First-principles data

hydroxylated w-ZnO(0001) with 5.6 bridging OH nm⁻², HfCl4 adsorbed on a full inhibitor layer of (dimethylamino)trimethylsilane (bound by SiMe3(NMe2) + H* → SiC3H9* + C2H7N; 2.8 per nm²), less one molecule per cell,, surface cell area 1.44 nm²
functional: transition-state theory on rev-vdW-DF2//r²SCAN+rVV10
remark: not checked against measurements; the polar slab has an unscreened field; with estimated vibrations
Arrhenius activation energy of molecular desorption at 250 °C: 3.12 eV
log10[k_des,mol (s⁻¹)] at 150 °C: -19.2
log10[k_des,mol (s⁻¹)] at 250 °C: -12.1
log10[k_des,mol (s⁻¹)] at 350 °C: -7.3

TiN (100), bare, trimethylindium adsorbed on a full inhibitor layer of aniline (bound by aniline → C6H6N* + ½ H2; 4.5 per nm²), less one molecule per cell,, at a gas pressure of 10 Pa, in a 1.78 nm² simulation cell
functional: transition-state theory on r²SCAN+rVV10
remark: not checked against measurements; with estimated vibrations
log10 of the equilibrium fractional coverage by the intact molecule at 250 °C, ignoring reactions: -4.6

a-HfO2 (6.7 OH/nm²) after the reaction O-H* + Mo(NtBu)2(NMe2)2 → O-Mo(NtBu)2(NMe2)* + HNMe2, reaction Mo(NtBu)2(NMe2)* + H2 → MoH(NtBu)(NHtBu)(NMe2)*, surface cell area 2.39 nm²
functional: r²SCAN+rVV10
remark: one patch of a glass that a learned potential made; other bonds change too; the reference surface relaxed to a lower form
atoms-in-molecules (AIM) charge of the reacting Mo atom at the transition state: 2.29 e
atoms-in-molecules (AIM) charge of the reacting N atom at the transition state: -1.18 e

bare Cu(111), (ethylcyclopentadienyl)(pyrrolyl)ruthenium adsorbed on a full inhibitor layer of butanethiol (bound by BuSH → C4H9S* + ½ H2; 6.1 per nm²), 1.48 nm² cell
functional: transition-state theory on optB88-vdW//r²SCAN+rVV10
remark: not checked against measurements; with estimated vibrations
log10[k_des,mol (s⁻¹)] at 150 °C: 12.5

hydroxylated (0001) surface of hexagonal La2O3 with 10.0 OH groups per nm², reaction O-H* + RuO4 → O-RuO3(OH)*, at a gas pressure of 10 Pa, in a 1.20 nm² simulation cell
functional: transition-state theory on HSE06-D3(BJ)//r²SCAN+rVV10
remark: r2SCAN+rVV10 missed its lab check on sticking probabilities; an electron probably moves on adsorption; its electronic state is in doubt; the slab has a lower form; the surface has many forms, and lower ones may exist; with estimated vibrations
log10(k/s⁻¹) from the adsorbed state at 250 °C: 5.4

clean (0001) surface of ruthenium, reaction HfCl4 → HfCl3* + Cl* at a full inhibitor layer of 1,3-diisopropylimidazol-2-ylidene (bound by IiPr → C9H15N2* + ½ H2; 1.9 per nm²), less one molecule per cell,, at a gas pressure of 10 Pa, in a 1.57 nm² simulation cell
functional: transition-state theory on optB88-vdW//r²SCAN+rVV10
remark: not checked against measurements; the product can fall back, so it assumes a further step that takes 1 s; with estimated vibrations
log10 of the site-normalised net rate (s⁻¹) at 150 °C, parallel reactions not considered: -0.5
log10 of the site-normalised net rate (s⁻¹) at 250 °C, parallel reactions not considered: -0.3
log10 of the site-normalised net rate (s⁻¹) at 350 °C, parallel reactions not considered: -0.2

clean (110) surface of tungsten, tetrakis(dimethylamido)molybdenum adsorbed on a full inhibitor layer of aniline (bound by aniline → C6H6N* + ½ H2; 2.7 per nm²), surface cell area 1.48 nm²
functional: r²SCAN+rVV10
remark: not checked against measurements
molecular E_ads, negative for exothermic adsorption: -0.81 eV

a-Al2O3 (7.2 OH/nm²), reaction [C6H5N]H* + MoO2(acac)2 → [C6H5N]MoO2(acac)* + Hacac (MoO2(acac)2 = bis(acetylacetonato)dioxomolybdenum) at a full inhibitor layer of aniline (bound by aniline + OH* → C6H6N* + H2O; 4.5 per nm²), less one molecule per cell,, surface cell area 1.11 nm²
functional: r²SCAN+rVV10
remark: one patch of a glass that a learned potential made; the slab has a lower form
H–O distance of the forming or breaking bond in the activated complex: 1.14 Å
Mo–N distance of the forming or breaking bond in the activated complex: 2.08 Å
N–H distance of the forming or breaking bond in the activated complex: 1.42 Å
smaller reactive Mo-O separation at the transition state: 2.15 Å
d_long(Mo-O) of the reacting pairs at the TS: 3.43 Å

Si0.5Ge0.5(100) with Si–Ge dimers each carrying OH on the Si and H on the Ge, the OH alternating sides along the row, reaction O-H* + MoO2Cl2 → O-MoO2Cl* + HCl, surface cell area 1.22 nm²
functional: r²SCAN+rVV10
remark: this method missed its lab check on barriers; a lower, reacted state exists; one random arrangement of the alloy
E_a from the adsorbed state: 0.67 eV

disordered RuO2 layer on Ru(0001), with 3.8 OH per nm² (a model of ruthenium's native oxide), reaction Mo(NtBu)2(NMe2)2 → C12H29MoN4* + H* (by C-H scission; Mo(NtBu)2(NMe2)2 = bis(tert-butylimido)bis(dimethylamido)molybdenum), 1.57 nm² cell
functional: r²SCAN+rVV10
remark: not checked against measurements; one patch of a glass that a learned potential made
ΔE_r for forming the adsorbed products from the non-interacting reactants, with the surface annealed: -3.04 eV

Ge(100)-(2×1), with one H on each dimer atom, reaction Ge-H* + SiCl4 → Ge-SiCl3* + HCl, 1.28 nm² cell
functional: optB88-vdW//r²SCAN+rVV10
remark: not checked against measurements
ΔE_rxn (separated reactants → adsorbed products): -0.07 eV
overall energy change of reaction from isolated reactants to isolated products: 0.12 eV
ΔE_des (gaseous product): 0.19 eV

a-Si3N4 surface bearing 4.3 NH2 groups and 4.3 NH groups per nm², bis(1-dimethylamino-2-propoxo)nickel adsorbed, surface cell area 2.33 nm²
functional: r²SCAN+rVV10
remark: a lower, reacted state exists; one patch of a glass that a learned potential made; the slab has a lower form
change in the surface-normal dipole moment per cell on adsorption, positive if its positive end is on the vacuum side: 0.28 e Å
ZPVE contribution to the adsorption energy: 0.05 eV
harmonic-limit adsorption entropy at 250 °C, 1 bar: -206 J/(mol K)

hydroxylated rutile SnO2(110), with 4.7 terminal OH and 4.7 bridging OH per nm², reaction O-H* + HfCp(NMe2)3 → O-Hf(NMe2)3* + CpH (with further changes of bonds; HfCp(NMe2)3 = (cyclopentadienyl)tris(dimethylamido)hafnium), 1.29 nm² cell
functional: rev-vdW-DF2//r²SCAN+rVV10
remark: not checked against measurements; other bonds change too; sensitive to the slab's thickness
overall energy change of reaction from isolated reactants to isolated products: -1.38 eV

a-SiO2 (4.1 OH/nm²), reaction CoCp(CO)2 → Co(C5H5)(CO)* + CO (CoCp(CO)2 = dicarbonyl(cyclopentadienyl)cobalt) at a full inhibitor layer of acetic acid (bound by AcOH + OH* → C2H3O2* + H2O; 3.4 per nm²), less one molecule per cell,, at a gas pressure of 10 Pa, in a 1.45 nm² simulation cell
functional: transition-state theory on HSE06-D3(BJ)//r²SCAN+rVV10
remark: not checked against measurements; a higher saddle may lie on the way; no saddle was found; one patch of a glass that a learned potential made; the products lie above the transition state; the slab has a lower form; with estimated vibrations
log10 of the site-normalised net rate (s⁻¹) at 150 °C, parallel reactions not considered: -14.7
log10 of the site-normalised net rate (s⁻¹) at 250 °C, parallel reactions not considered: -11.7
log10 of the site-normalised net rate (s⁻¹) at 350 °C, parallel reactions not considered: -9.7

clean (110) surface of molybdenum, H2 adsorbed on a full inhibitor layer of iodoethane (bound by EtI → C2H5* + I*; 2.6 per nm²), surface cell area 1.54 nm²
functional: transition-state theory on r²SCAN+rVV10
remark: this method missed its lab check on layers' densities and losses
base-10 logarithm of the Arrhenius A factor for non-dissociative desorption in s⁻¹ at 250 °C: 11.7
log10[k_des,mol (s⁻¹)] at 150 °C: 12.1
log10[k_des,mol (s⁻¹)] at 250 °C: 12.1
log10[k_des,mol (s⁻¹)] at 350 °C: 12.0
log10[k_des,mol (s⁻¹)] at 450 °C: 11.9

Si(100)-(2×1), with one OH and one H on each dimer, and every OH on the same side of the row, reaction Ru(tmm)(CO)3 → Ru(tmm)(CO)2* + CO (Ru(tmm)(CO)3 = tricarbonyl(trimethylenemethane)ruthenium), 1.18 nm² cell
functional: r²SCAN+rVV10
d_TS(Ru–O) of the bond formed in the reaction: 2.64 Å
d_TS(Ru–C) of the bond cleaved in the reaction: 2.67 Å
lower bound on the magnitude of the imaginary vibrational frequency at the transition state: 120 1/cm

hydroxylated monoclinic ZrO2(-111) with 4.5 bridging OH nm⁻², tetrakis(dimethylamido)zirconium adsorbed on a full inhibitor layer of butanethiol (bound by BuSH + OH* → C4H9S* + H2O; 3.0 per nm²), less one molecule per cell,, at a gas pressure of 10 Pa, in a 1.33 nm² simulation cell
functional: transition-state theory on ωB97M-V//r²SCAN+rVV10
remark: not checked against measurements; it binds more strongly between the inhibitors; with estimated vibrations
log10 of the equilibrium fractional coverage by the intact molecule at 250 °C, ignoring reactions: -4.4

bare TaN(100), cubic phase, distorted, tetrakis(dimethylamido)hafnium adsorbed on a full inhibitor layer of aniline (bound by aniline → C6H6N* + ½ H2; 3.9 per nm²), less one molecule per cell,, surface cell area 1.54 nm²
functional: transition-state theory on r²SCAN+rVV10
remark: not checked against measurements; its electronic state is in doubt; the ideal slab's distortion is peculiar to this cell; with estimated vibrations
Arrhenius activation energy of molecular desorption at 250 °C: 1.08 eV
base-10 logarithm of the Arrhenius A factor for non-dissociative desorption in s⁻¹ at 250 °C: 19.1
log10[k_des,mol (s⁻¹)] at 150 °C: 6.2
log10[k_des,mol (s⁻¹)] at 250 °C: 8.7
log10[k_des,mol (s⁻¹)] at 350 °C: 10.3

amorphous WO3, OH coverage 4.1 nm⁻² (native WOx model), reaction Ru(PhEt)(Et-chd) → Ru(PhEt)* + Et-chd (Ru(PhEt)(Et-chd) = (1-ethyl-1,4-cyclohexadiene)(ethylbenzene)ruthenium), at a gas pressure of 10 Pa, in a 1.46 nm² simulation cell
functional: transition-state theory on HSE06-D3(BJ)//r²SCAN+rVV10
remark: r2SCAN+rVV10 missed its lab check on sticking probabilities; a lower path may exist; an electron probably moves on adsorption; an upper limit; crowded by its periodic images; from a constrained structure, not a true saddle; its electronic state is in doubt; one patch of a glass that a learned potential made; the adsorbed molecule is an ion; with estimated vibrations
Arrhenius activation energy at 250 °C, relative to the adsorbed state: 1.22 eV
log10(k/s⁻¹) from the adsorbed state at 250 °C: 0.6